Calculated properties

crystal; symmetry; observed; theory; result
Na7BiMg2HgTeO12; C2; -; Boltzmann equation in r2SCAN; "off-diagonal share of the lattice thermal conductivity at 300 K from r2SCAN Boltzmann transport 20.37 %; anisotropy factor κ_lat(max)/κ_lat(min) at T = 300 K from the BTE with the r2SCAN meta-GGA 2.32; minimum principal component of κph(300 K) from the BTE at the r²SCAN level 1.17 W/m-K; mean phonon Γ/ω (r2SCAN, 300 K) 3.0 %; lattice thermal conductivity (κxx + κyy + κzz)/3 at 300 K in r2SCAN 2.1 W/m-K"
4H-germanium; -; Ge (diamond, Fd-3m): thermal conductivity 59.9 W/(m K) (300 K); Boltzmann equation in r2SCAN; "off-diagonal share of the lattice thermal conductivity at 300 K from r2SCAN Boltzmann transport 0.44 %; anisotropy factor κ_lat(max)/κ_lat(min) at T = 300 K from the BTE with the r2SCAN meta-GGA 1.19; minimum principal component of κph(300 K) from the BTE at the r²SCAN level 38.93 W/m-K; r2SCAN BTE mode-averaged phonon linewidth normalized by frequency at 300 K 0.43 %; lattice thermal conductivity (κxx + κyy + κzz)/3 at 300 K in r2SCAN 43.92 W/m-K"